Calculated properties

At the r2SCAN meta-GGA level, cubic intermetallic CaTmAu2 (space group Fm-3m, no. 225) shows an incompressibility of 81 GPa.